DFT results

gaseous GeH2(C2H4), name: (ethylene)dihydridogermanium by ωB97M-V//ωB97X-D3(BJ) -> Ge 4p component of the MO emptied upon vertical ionization 52 %, Ge 4s component of the MO emptied upon vertical ionization 20 %, C 2p component of the MO emptied upon vertical ionization 16 %, H 1s component of the MO emptied upon vertical ionization 10 %, RMS radius of the orbital vacated by vertical ionization 1.8 Å